Computed values

## PtNiCu2 (I4/mmm), neutral Cu vacancy, 32-atom cell
HISS results
remark: doubtful
net spin magnetisation per cell: 7.723 μB

## InGaSeTe, Pb substituting for In in a sheet, 1 in 9
HISS results
remark: doubtful
net spin magnetisation per cell: 1 μB

## ordered Ga0.25Al0.75As (R3m), Sn_{Al} (site 4 of 6), 1/18 substitution
HSE06 results
remark: doubtful
net spin magnetisation per cell: 1 μB

## CaTi2O4 (Cmcm), Cr_{Ca}, 1/6 substitution
HSE12 results
net spin magnetisation per cell: 4 μB
maximum local spin moment: 3.210 μB

## cobalt indate (Fd-3m), neutral V_{In}, 28 atoms per supercell
optB88-vdW results
net spin magnetisation per cell: 15 μB
maximum local spin moment: 2.832 μB

## Mn2SnS6 (C2/m), neutral Mn interstitial, 27-atom cell
BEEF-vdW results
net spin magnetisation per cell: 21 μB
maximum local spin moment: 4.068 μB

## ordered MgSe0.5Te0.5 (R3m), Bi_{Se}, 1/16 substitution
r2SCAN+rVV10 results
net spin magnetisation per cell: 1 μB
maximum local spin moment: 0.330 μB

## ScAgCuIn (F-43m), Co_{Cu}, 1/8 substitution
PBEsol results
remark: doubtful
net spin magnetisation per cell: 0.761 μB

## Mg3CdZn4O8 (P3m1), neutral Zn vacancy (site 1 of 4), 48-atom cell
TASK results
remark: doubtful: the moment doesn't fit the electron count, so bands are partly filled on this k-mesh
net spin magnetisation per cell: 1.863 μB
maximum local spin moment: 0.338 μB

## SbBrCl3 (P1), Te_{Br} (site 1 of 2), 1/6 substitution
LDA results
net spin magnetisation per cell: 1 μB
maximum local spin moment: 0.722 μB

## zinc tungstate (P2/c), Ga_{W}, Ga doping level: 12.5%
PBEsol results
net spin magnetisation per cell: 3 μB
maximum local spin moment: 0.614 μB

## K3Ir2O6 (R-3), neutral V_{Ir} (site 2 of 3), 44 atoms per supercell
rSCAN results
net spin magnetisation per cell: 3 μB

## YSc2In3N6 (P4/mmm), neutral V_{Y}, 48 atoms per supercell
LDA results
remark: doubtful
net spin magnetisation per cell: 0.000 μB
maximum local spin moment: 0.000 μB

## GST124 (R3m), Ti_{Ge}, 1/7 substitution
PBE0 results
net spin magnetisation per cell: 2 μB
maximum local spin moment: 1.008 μB

## InCdTiCl6 (P312), neutral V_{Cl}, 27 atoms per supercell
PBEsol results
net spin magnetisation per cell: 4 μB
maximum local spin moment: 1.029 μB

## BaNiGa2 (Cmcm), Fe_{Ni}, 1/8 substitution
BEEF-vdW results
remark: doubtful
net spin magnetisation per cell: 1.915 μB

## Cs2LiMnO4 (Cmc21), Re_{Mn}, 1/4 substitution
r²SCAN results
net spin magnetisation per cell: 6 μB
maximum local spin moment: 1.552 μB

## K2S2O5 (P21/m), neutral V_{K} (site 2 of 2), 36 atoms per supercell
r²SCAN results
net spin magnetisation per cell: 1 μB
maximum local spin moment: 0.062 μB

## ordered In0.8Ga0.2N (R3m), neutral F_{i}, 30 atoms per supercell
r2SCAN+D3(BJ) results
net spin magnetisation per cell: 1 μB
maximum local spin moment: 0.717 μB

## Ba3Ti2MnO9 (P-3m1), neutral V_{Ti}, 30 atoms per supercell
PBEsol results
net spin magnetisation per cell: 2 μB
maximum local spin moment: 1.390 μB

## calcium metagermanate wollastonite (P-1), Na_{Ca} (site 3 of 3), 1/6 substitution
r²SCAN results
net spin magnetisation per cell: 1 μB
maximum local spin moment: 0.506 μB

## B-Nb2O5 (C2/c), Y substituting for Nb, 1 in 8
SCAN results
net spin magnetisation per cell: 2 μB
maximum local spin moment: 0.612 μB

## Y2ZrO5 (C2/c), neutral Y_{i}, 32 atoms per supercell
LDA results
remark: doubtful: the moment doesn't fit the electron count, so bands are partly filled on this k-mesh
net spin magnetisation per cell: 0.776 μB
maximum local spin moment: 0.118 μB

## Na2FeSe2 (Ibam), neutral Se vacancy, 30-atom cell
HSE06 results
remark: not the ground state
net spin magnetisation per cell: 22 μB
maximum local spin moment: 3.469 μB